Simulation summary

At the PBE0-D3(BJ)//ωB97X-D3(BJ) level, the gas-phase ion-pair formation e⁻ + AlH(SiMe3) → Al(SiMe3)⁺ + H⁻ + e⁻ (remark: not checked against measurements) shows a thermochemical threshold Eth(0 K) of 8.18 eV.
According to r²SCAN ΔSCF on r²SCAN+rVV10 geometries, an N atom (in C6H18HfN3; bonded to 2 C and Hf; one of 3 alike) of the adsorbed product of the step O-H* + Hf(NMe2)4 → O-Hf(NMe2)3* + HNMe2 on TiN(111), with a full layer of O in the places of the next N, and H on one O in three (coverage 1.08 per nm²) (remark: its lab check passed, but had no case like this; an idealized termination; the product may have lower forms) has an initial-state component of the N 1s binding energy shift with respect to the substrate line of -0.51 eV.
According to r²SCAN ΔSCF on r²SCAN+rVV10 geometries, a Cl atom (bonded to Si; Cl-Si 2.09 Å; one of 2 alike) of intact adsorbed SiCl4 on InGaZnO₄ (amorphous, bare surface) (adsorbate coverage of 0.86 per nm²) (remark: not checked against measurements; one small patch, and a learned potential made the glass; at best metastable, as a reacted form is lower) has a Cl 2p3/2 BE shift (reference: Cl attached to Si in SiCl₄ vapor) of -1.55 eV, an initial-state component of the Cl 2p3/2 binding energy shift with respect to Cl bound to Si in gaseous SiCl₄ of -0.15 eV and a final-state term of ΔBE(Cl 2p3/2) vs. gas-phase SiCl₄ (reference Cl bonded to Si) of -1.40 eV.
According to rev-vdW-DF2, NH₃-covered Si-terminated Mo₅Si₃(110) (lateral cell area: 1.01 nm²) (remark: not checked against measurements) has an average adsorption energy per adsorbate at a coverage of 1.0 nm⁻² (negative if bound) of -0.92 eV, an average adsorption energy per adsorbate at a coverage of 2.0 nm⁻² (negative if bound) of -0.87 eV, an average adsorption energy per adsorbate at a coverage of 3.0 nm⁻² (negative if bound) of -0.82 eV, an average adsorption energy per adsorbate at a coverage of 4.0 nm⁻² (negative if bound) of -0.63 eV and an average adsorption energy per adsorbate at a coverage of 5.0 nm⁻² (negative if bound) of -0.48 eV.
At the PBEsol on HSE06 geometries level, the (Sb_Si + V_Si) complex in silicon-I (charge -2, spin 1/2, about D3d symmetry, nucleus: Si with 4 Si at 2.36 to 2.38 Å, 3.95 Å from the atom with the most spin, mean of 6 alike) (remark: probably depends on the cell's size; sensitive to the k-mesh) shows a ∫(ρ↑ − ρ↓) dV over the atom's Voronoi cell of 0.009 electrons.
At the ωB97M(2)//PBE0-D3(BJ) level, the gas-phase reaction TiHCl3 → TiCl2 + HCl (remark: not checked against measurements; the products need a change of spin) shows a one-step enthalpy of the transition state relative to the reactants at 298 K of 228.4 kJ/mol.
At the RPBE level, P at the (101̄2)[12̄10] symmetric tilt grain boundary in hcp Ru (areal solute density 1.46 atoms/nm²) (remark: the same calculation in r2SCAN missed its lab check) shows a ΔE_seg of the lowest-energy segregation site vs. the most stable bulk Ru site (negative = favourable) of -1.41 eV.
At the LC-ωPBE-D3(BJ)/SMD//B3LYP-D4 level, Si-O bond breaking by H2O, with assistance from HF, in the water-solvated Si(OH)₃-OSiH₃ cluster model of SiO₂ (microsolvated by 3 extra waters, 1 mol/L etchant, associative route) (remark: this method missed its lab check; in ωB97M-V/SMD it lies below a neighboring minimum, so is no barrier from that side) shows a relative Gibbs energy of TS2 (hydrogen transfer, 25 °C, separated reactants as zero) of 79.2 kJ/mol, a ΔG‡ for H transfer via TS3 measured from the separated reactants at 25 °C of 81.1 kJ/mol and a G(TS4) − G(separated reactants) for Si-O cleavage at 25 °C of 82.6 kJ/mol.
According to ωB97M-V//ωB97X-D3(BJ), the gas-phase dissociation B(tBu)Cl2⁺ → BCl2 + tBu⁺ (remark: not checked against measurements) has a dissociation energy at 0 K of 1.17 eV.
At the harmonic transition-state theory on RPBE//rev-vdW-DF2 level, the reaction Ta(NH)Cl* → TaCl* + NH* on N-terminated ε-TaN(10-11) (remark: the saddle has no imaginary mode on a rigid slab) shows a log10(kf/s⁻¹) at 200 °C of 2.8, a log10(kf/s⁻¹) at 300 °C of 4.5, a log10(kf/s⁻¹) at 400 °C of 5.7 and a log10 of the site-normalized backward rate constant in s⁻¹ at unit coverages, 300 °C of 7.3.
According to r²SCAN (VASP), Cd on Ga's site at the intrinsic stacking fault on (111) in GaAs (F-43m) (charge -1) (remark: not checked against measurements; uncertain by about 0.005 eV from the potential step across the fault) has a dopant segregation energy at the site closest to the fault plane, taken from the side of the polar fault with the lower dopant energy, negative values meaning segregation is favored of -0.035 eV.
At the ωB97X-D3(BJ) level, gaseous BaCl⁻ (singlet, anion of: barium monochloride) shows an internuclear separation R(Ba–Cl) of 2.730 Å.